## trigonal ScAl6GaN8 in P3m1, no. 156, +1.2% uniaxial strain along [0001]
r²SCAN results
cell volume per atom: 11.1 Å3/atom

## tetragonal RhNiCu3Al5 in P4mm, no. 99
HSE results
cell volume per atom: 12.9 Å3/atom

## cubic TlPdF3 in Pm-3m, no. 221
r²SCAN results
calculated VBM–CBM gap: 0.00 eV

## Zr3TaNb8 in R3m
GAM results
DOS near EF (about ±0.4 eV): 1.694 states/eV per atom